Calculated properties

a-InGaZnO₄ cooled at a rate of 270 × 10¹² K/s, O atom (bonded to 3 In and 1 Zn at 2.06 to 2.30 Å) (the lower in coupling of 2 such), defect-free, quenched sample 4 by LAK on r2SCAN geometries (remark: such values missed their lab check; a learned potential made the glass; the sign means little, as η is near 1) => ¹⁷O C_Q -1.73 MHz